Formula & Space group & Functional & Bi³⁺ A-band absorption energy [eV] \\
\hline
hafnon (HfSiO$_{4}$) & - & r²SCAN with spin-orbit coupling, ΔSCF scaled to measurement & 5.27 \\
CsSrH3 & Pm-3m & r²SCAN with spin-orbit coupling, ΔSCF scaled to measurement & 2.64 \\